Computed values

* yttrium-doped zinc blende Ga0.75Sc0.25N, 2.08 at.% on the cation sublattice, no applied stress, one SQS realization with cell contents Ga35Sc12YN48: PBEsol (remark: not checked against measurements) energy relative to the wurtzite phase 53.0 meV per formula unit
* wurtzite AlN (P63mc), Mg on Al's site next to interstitial H, in its lowest form at each charge: DD-r2SCAN (remark: the pair may not be bound; not checked against measurements) lowest principal value of the elastic dipole (positive if it expands the crystal) (charge -2, Fermi level at the valence band top) 2.0 eV, middle principal value of the elastic dipole (positive if it expands the crystal) (charge -2, Fermi level at the valence band top) 19.0 eV, highest principal value of the elastic dipole (positive if it expands the crystal) (charge -2, Fermi level at the valence band top) 19.7 eV
* CHF3 precursor or reactant on a fluorinated α-Al2O3(0001) surface with 15.3 bridging fluorine atoms per nm², non-dissociative adsorption, θ = 0.73 nm⁻²: r2SCAN+rVV10 (remark: not checked against measurements) adsorption energy (negative if bound) -0.21 eV
* pristine (100) facet of Cu, ordered monolayer of the phosphonic acid C6H7O3P (R-PO(OH)2 → RPO3H* + ½ H2, R = phenyl), 5.26 molecules per square nanometre, with 2 in the computational cell: rev-vdW-DF2 (remark: not checked against measurements; a proton has passed between the heads, so the equation gives their average form) reaction energy per molecule (from the uncoated surface and the gas, negative if favourable) -1.69 eV, reaction energy per area (from the uncoated surface and the gas, negative if favourable) -8.9 eV/nm²
* NiSi (nickel silicide) (No. 62), MnP-type, b < a < c, (010)[001] shear, all other stress components relaxed: RPBE (remark: not well converged with the k-mesh, so an early peak may not be real) true shear stress (at 13% shear strain) 8.37 GPa, true shear stress (at 14% shear strain) 8.05 GPa, true shear stress (at 17.5% shear strain) 6.38 GPa
* the gas-phase dissociative electron attachment e⁻ + SeH(NH2) → Se(NH2)⁻ + H: PBE0-D3(BJ)//ωB97X-D3(BJ) (remark: not checked against measurements) thermochemical threshold energy at 0 K 1.45 eV
* clean (111) surface of rhodium, reaction aniline → C6H6N* + H* (by C-H scission), lateral cell area 0.99 nm², under 10 Pa of gas: transition-state theory on r2SCAN+rVV10 (remark: this method missed its lab check on sticking probabilities; r2SCAN+rVV10's magnetism here may be an artefact; with estimated vibrations) log10 of the prefactor of the reaction from the adsorbed state in s⁻¹ (250 °C) 13.9, log10 of the rate constant of the reaction from the adsorbed state in s⁻¹ (250 °C) 3.6
* InGaZnO4 (indium gallium zinc oxide) (No. 10), sulfur incorporated on the oxygen sublattice, Ga and Zn ordered in rows, charge +3, spin 1/2, on the O site with 3 In and 1 Zn at a mean 2.12 Å, about C1 symmetry, nucleus: In with 6 O at 2.13 to 2.23 Å, 3.42 Å from the atom with the most spin: HSE06 (remark: this charge is never the stable one; the isotropic part lacks core polarization) isotropic ¹¹⁵In hyperfine coupling a -56.2 MHz, axial ¹¹⁵In hyperfine coupling b (A∥ = a + 2b) -1.33 MHz
* the gas-phase dissociative ionization e⁻ + In(NCO) → In + NCO⁺ + 2 e⁻: B2GP-PLYP-D3(BJ)//ωB97X-D3(BJ) (remark: not checked against measurements) thermochemical threshold energy at 0 K 16.04 eV
* silicon-rich hydrogenated amorphous silicon nitride (SiN:H) with 13% H (modelled as Si52N56H16), reaction Si-N + NH3 → Si-NH2 + H-N of one molecule with one Si-N bond, at one 1.75 Å bond picked for a low transition state, with the attacked Si bonded to 3 N and 1 Si, and the leaving N to 1 H and 2 Si at angles of 109° and 123° to the bond, at the transition state: r2SCAN+rVV10 (remark: the glass is a bond-switching model; the attacked bond doesn't fully break) Bader charge of the attacked Si 2.62 e, Bader charge of the leaving N -1.82 e, Bader charge of the molecule's N -1.48 e, Bader charge of the transferred H 0.52 e
* gas-phase dissociative ionization e⁻ + Ga(EtCp)Me2 → Ga(EtCp)Me + CH3⁺ + 2 e⁻: r2SCAN-D4//ωB97X-D3(BJ) (remark: not checked against measurements) thermochemical threshold energy at 0 K 13.06 eV
* α-cristobalite SiO2(101) with 4.9 × 10¹⁴ F atoms per cm², ligand transfer F* + AlCl2(CH3) → Cl* + AlFCl(CH3), which hands Cl to a top Si atom (originally bonded to 3 O and 1 F), 1.63 nm² supercell: HSE06-D3(BJ)//r2SCAN+rVV10 (remark: not checked against measurements) adsorption energy before reaction (negative if bound) -0.69 eV, reaction energy (from the separated reactants to the separated products) 0.25 eV, reaction energy (from the separated reactants to the adsorbed products, before desorption) -0.01 eV, desorption energy of the gaseous product 0.26 eV
* amorphous 3:1:1 indium-gallium-zinc oxide, O atom (bonded to 3 Ga at 1.87 to 1.90 Å), defect-free quenched configuration #3: r2SCAN (remark: such values missed their lab check; a learned potential made the glass) quadrupole coupling C_Q of ¹⁷O 6.29 MHz, field-gradient asymmetry η 0.05
* heavily P-doped 4H-SiC (P6_3mc) with 6.25% substitution on the Si sublattice (3.0×10²¹ cm⁻³), neutral dopant in a periodic supercell, quasi-cubic site with 4 C neighbors, undoped r2SCAN lattice parameters, 3m site symmetry, without SOC: r2SCAN (remark: not checked against measurements; another form is close in energy, and other methods may prefer it) shift of the valence band edge on doping (aligned at the host's cores) -0.080 eV, spectral weight kept by the valence band edge 95 %, share of the valence band edge on P 0.9 %, shift of the conduction band edge on doping (aligned at the host's cores) -0.126 eV, spectral weight kept by the conduction band edge 99 %, share of the conduction band edge on P 8.9 %
* gas-phase reaction Ge(OMe)4 + H2S → Ge(OMe)3(SH) + MeOH: PBE0-D3(BJ) (remark: not checked against measurements) reaction enthalpy at 298 K -14.7 kJ/mol, reaction entropy at 298 K and 1 bar 24 J/(mol K)
* a single Co adatom on Mo(110) with Co in a quarter of its top layer: transition-state theory on PBEsol (remark: not checked against measurements; the added element's arrangement is assumed) rate per path of hopping in the easiest direction (25 °C) 0.12 s⁻¹, rate per path of hopping in the easiest direction (100 °C) 60 s⁻¹, rate per path of hopping in the easiest direction (250 °C) 73000 s⁻¹, rate per path of hopping in the easiest direction (400 °C) 3.7e+06 s⁻¹
* reaction Ni(CO)2(OH2)(g) + e⁻ → Ni(CO)2⁻(g) + H2O(g): ωB97M-V//ωB97X-D3(BJ) (remark: not checked against measurements; the double hybrid and the other functionals disagree) thermochemical threshold energy at 0 K 0.03 eV
* zinc-blende AlP, germanium incorporated on the phosphorus sublattice, net charge -1 per defect, number density 1 x 10^20/cm^3, scattering by free charge carriers excluded: PBEsol (partly with r2SCAN force constants) + T-matrix and Boltzmann transport (remark: the same calculation in r2SCAN missed its lab check on dopants that give free carriers; the defect's scattering is probably a little low) reduction of the lattice thermal conductivity at 300 K 42 %, added thermal resistivity at 300 K 8.8 m K/kW
* surface-bound CH3C on silicon-terminated tetragonal MoSi2(112): optB88-vdW//rev-vdW-DF2 (remark: the same calculation in rev-vdW-DF2 missed its lab check) formation energy (against CH4(g) and H2(g)) 1.35 eV
* polar orthorhombic (Pca21) ZrO2 with Er on 18.8% of the cation sites and compensating vacancies on 4.69% of the O sites, stress-free, one quasi-random Zr26Er6O61 cell: PBEsol (remark: not checked against measurements; the polar phase is strongly distorted; a more distorted form of the stress-free polar phase is lower) mean optical permittivity 5.24
* gas-phase ion-pair formation e⁻ + SnMeCl2 → SnMeCl⁺ + Cl⁻ + e⁻: r2SCAN-D4//ωB97X-D3(BJ) (remark: not checked against measurements) thermochemical threshold energy at 0 K 7.52 eV
* vacancy-compensated Sr-doped Pca2₁ HfO2, Sr on 6.25% of cation sites and vacancies on 3.12% of O sites, stress-free, one Hf30Sr2O62 SQS, homogeneous ferroelectric reversal, oxygen shifting across the cation planes via the Pbcm phase: r2SCAN+rVV10 (remark: this method missed its lab check; real films switch at far lower fields) intrinsic coercive field from the path's steepest slope (forward) 18.3 MV/cm, intrinsic coercive field from the path's steepest slope (backward) 18.3 MV/cm
* CF2 adsorbed on Si0.5Ge0.5(100), with OH on each dimer's Si and H on its Ge, on alternate sides of the row, coverage 0.82 per nm², intact: HSE06-D3//r2SCAN+rVV10 (remark: not checked against measurements; one random arrangement of the alloy; at best metastable, as a reacted form is lower in r2SCAN+rVV10) adsorption energy (negative if bound) -0.33 eV
* RbIn4 (I4/mmm), r2SCAN structure: HSE06 + Boltzmann transport with a constant mean free path (remark: the same calculation in r2SCAN missed its lab check; a component's sign depends on the scattering that is assumed; so anisotropic that a polycrystal's value can lie far from the mean) ordinary weak-field Hall coefficient at 295 K (negative if electron-like) (field along a) 0.658 ×10⁻¹⁰ m³/C, ordinary weak-field Hall coefficient at 295 K (negative if electron-like) (field along c) 3.26 ×10⁻¹⁰ m³/C, ordinary weak-field Hall coefficient at 295 K (negative if electron-like) (averaged over directions) 1.53 ×10⁻¹⁰ m³/C
* ZnTe (zinc telluride) (No. 216), I_Te at the (111) intrinsic stacking fault, net charge +1 e: PBEsol on r2SCAN geometries (remark: not checked against measurements) segregation energy (on the site nearest the fault plane, negative if bound, from the side of the polar fault on which the guest's energy is lower) -0.014 eV
* amorphous Ga-Zn oxide (Ga:Zn = 1:2), Zn atom (bonded to 5 O; 3.25 Å from the defect) at interstitial H (charge -1; as H on metal; nearest metals Zn at 1.6 Å, Zn at 1.7 Å, Zn at 2.9 Å, Ga at 3.0 Å and Zn at 3.2 Å): HSE06 on r2SCAN geometries (remark: such values missed their lab check; a learned potential made the glass; usually not the lowest form at this charge) quadrupole coupling C_Q of ⁶⁷Zn -30.9 MHz
* slab model of the orthorhombic Pbcn Hf0.5Zr0.5O2 (011) surface (free-standing, 12 cation layers), indices in the a, b, c = 4.9, 5.7, 5.2 Å setting, Hf/Zr alternating plane by plane, adsorbate-free: r2SCAN on r2SCAN+rVV10 geometries (remark: not checked against measurements) surface energy (mean of both faces) 1.73 J/m2, energy relative to the bulk monoclinic (P21/c) phase 450.5 meV per cation, energy of the crystal that it was cut from relative to the bulk monoclinic (P21/c) phase 107.4 meV per cation, magnitude of the difference between its faces' vacuum levels 0.39 eV
* bare W(110), MoCl5 adsorbed on a full inhibitor layer of dichlorodimethylsilane (bound by SiMe2Cl2 → SiC2H6* + 2 Cl*; 2.0 per nm²), less one molecule per cell,, 1.48 nm² cell: optB88-vdW//r2SCAN+rVV10 (remark: not checked against measurements; the inhibitors move aside, over an unknown barrier) molecular adsorption energy (negative if bound) -6.06 eV
* wz-ZnO with a cation-site Ca concentration of 8.33%, (0001) layer biaxially strained by +1%, one Zn44Ca4O48 quasirandom cell, no configurational averaging: r2SCAN+rVV10 (remark: not checked against measurements) longitudinal sound speed along c at open circuit 6.06 km/s
* Ge–H bond-breaking reaction of SiGe with HF in aqueous media (cluster model: Ge(SiH3)3–H), adduct-free direct pathway, 1 M etchant, 3 added explicit waters: LC-ωPBE-D3(BJ)/SMD//B3LYP-D4 (remark: this method missed its lab check) Gibbs energy of the reactant complex relative to the separated reactants (25 °C) 31.7 kJ/mol, Gibbs energy of the transition state relative to the separated reactants (Ge-F forms, Ge-H breaks and H transfer, 25 °C) 151.3 kJ/mol, Gibbs energy of the product complex relative to the separated reactants (25 °C) 33.5 kJ/mol
* orthorhombic Pca2_1 HfO2 doped with Si on 3.12% of the cation sites, with uncompensated vacancies on 3.12% of the O sites, fully relaxed, one Hf31SiO62 SQS, uniform switching through the tetragonal P4_2/nmc structure: PBEsol (remark: the same calculation in r2SCAN+rVV10 missed its lab check; the tetragonal structure is distorted; real films switch at far lower fields) intrinsic coercive field from the path's steepest slope (forward) 19.3 MV/cm, intrinsic coercive field from the path's steepest slope (backward) 15.6 MV/cm
* ZrO2 (Pca2₁) doped with Ti at 6.25% of the cation sublattice, ε_biax = -3%, (001) film, one Zr30Ti2O64 SQS, monodomain, axes: 1 long, 3 along P (P = 0 in fluorite): PBEsol (remark: not checked against measurements; functionals disagree widely) piezoelectric constant e33 -0.44 C/m²